Computed values

When KLaIn2Br6 [R3] is calculated with DFT (PBEsol), the lowest zone-center optical phonon frequency (negative if imaginary) is 31.27 cm⁻¹, the mean electronic dielectric constant ε∞ is 3.810, the static refractive index n(0) averaged over directions is 1.952 and the signed birefringence (nε − nω) is -0.042.
We ran HSE06 hybrid DFT on RbK₂NaI₄ [No. 10] and found that its lowest zone-center optical phonon frequency (negative if imaginary) is 29.45 cm⁻¹.
We ran HSE06 hybrid DFT on ZrIrAgIn [F-43m] (on the lattice of ZrIrCuIn) and found that its lowest zone-center optical phonon frequency (negative if imaginary) is 93.68 cm⁻¹.
When calcium metavanadate [No. 12] is calculated with DFT (PBEsol), the lowest zone-center optical phonon frequency (negative if imaginary) is 87.18 cm⁻¹, the mean electronic dielectric constant ε∞ is 3.839 and the static refractive index n(0) averaged over directions is 1.959.
We ran HSE12s+SOC on Cs₂Al₂P₂S [No. 12] (biaxial ε∥ = -1%, (001) plane) and found that its lowest zone-center optical phonon frequency (negative if imaginary) is 50.01 cm⁻¹.
When ScNb₂Al [No. 123] is calculated with DFT (PBEsol), the lowest zone-center optical phonon frequency (negative if imaginary) is 157.7 cm⁻¹.
We ran r2SCAN meta-GGA on Hf₆NiGa₂ [No. 189] and found that its lowest zone-center optical phonon frequency (negative if imaginary) is 91.78 cm⁻¹.
We ran DFT (PBEsol) on K₂CdGeSe₄ [No. 121] and found that its lowest zone-center optical phonon frequency (negative if imaginary) is 56.92 cm⁻¹, its mean electronic dielectric constant ε∞ is 5.982, its static refractive index n(0) averaged over directions is 2.446 and its signed birefringence (nε − nω) is 0.366.
When Nb2AuC [R-3m] (+1.5% biaxial strain in the (10-10) plane) is calculated with r2SCAN meta-GGA, the lowest zone-center optical phonon frequency (negative if imaginary) is 70.42 cm⁻¹.
When shcherbinaite (vanadium pentoxide) (+0.75% shear, axes [010] and [100]) is calculated with r2SCAN meta-GGA, the lowest zone-center optical phonon frequency (negative if imaginary) is 66.13 cm⁻¹, the mean electronic dielectric constant ε∞ is 5.010 and the static refractive index n(0) averaged over directions is 2.238. Measurements on unstrained V2O5 (Pmmn) find an electronic permittivity of 4 and a refractive index of 2.42.
We ran PET-OMAD-S (machine-learned potential) on Ag₃BiTe₄ [No. 121] and found that its lowest zone-center optical phonon frequency (negative if imaginary) is 25.84 cm⁻¹.
We ran DFT-LDA on In4AsSb3 [Pmm2] and found that its lowest zone-center optical phonon frequency (negative if imaginary) is 37.54 cm⁻¹.
We ran r2SCAN meta-GGA on Sc₂InN₃ [No. 71] (biaxial ε∥ = -0.8%, (010) plane) and found that its lowest zone-center optical phonon frequency (negative if imaginary) is 148.0 cm⁻¹, its average κL at room temperature is 17.08 W/m-K and its average lattice thermal conductivity of the isotopically pure crystal at room temperature is 17.10 W/m-K.
We ran MACE-MPA-0 (machine-learned potential) on NbIrTiAl [No. 216] (remark: not the ground state) and found that its lowest zone-center optical phonon frequency (negative if imaginary) is 119.3 cm⁻¹.
When Ag₂AuSn₂ [No. 156] is calculated with PET-OMat-S (machine-learned potential), the lowest zone-center optical phonon frequency (negative if imaginary) is 17.33 cm⁻¹.
When In2Te5(I) [Cc] is calculated with PET-OMat-S+D3(BJ) (machine-learned potential), the lowest zone-center optical phonon frequency (negative if imaginary) is 18.57 cm⁻¹.
We ran r2SCAN meta-GGA on CdMg₃SeTe₃ [No. 156] and found that its lowest zone-center optical phonon frequency (negative if imaginary) is 27.59 cm⁻¹.
When BaGeAs₂O₈ [No. 12] (biaxial ε∥ = +0.5%, (001) plane) is calculated with DFT (PBEsol), the lowest zone-center optical phonon frequency (negative if imaginary) is 50.77 cm⁻¹.
When Y₂LuAlO [No. 123] (at a pressure of 10 GPa) is calculated with MACE-MPA-0 (machine-learned potential), the lowest zone-center optical phonon frequency (negative if imaginary) is 97.08 cm⁻¹.
We ran SevenNet-0 (machine-learned potential) on Co₂Zn₂Ge [No. 164] and found that its lowest zone-center optical phonon frequency (negative if imaginary) is 95.29 cm⁻¹.
We ran vdW-DF2 on HfPdGe [No. 216] and found that its lowest zone-center optical phonon frequency (negative if imaginary) is 146.0 cm⁻¹.
When Al₅P₂As₃ [No. 8] is calculated with PET-OMAD-S (machine-learned potential), the lowest zone-center optical phonon frequency (negative if imaginary) is 78.48 cm⁻¹.
When Al₄AsSb₃ [No. 156] is calculated with PET-OMat-S (machine-learned potential), the lowest zone-center optical phonon frequency (negative if imaginary) is 42.03 cm⁻¹, the average κL at room temperature is 23.23 W/m-K, the κph(300 K) perpendicular to the c axis is 25.61 W/m-K, the lattice thermal conductivity κL along c at room temperature is 18.48 W/m-K and the average lattice thermal conductivity of the isotopically pure crystal at room temperature is 23.58 W/m-K.
When NbV₂Si [No. 40] is calculated with DFT (PBEsol), the lowest zone-center optical phonon frequency (negative if imaginary) is 91.17 cm⁻¹.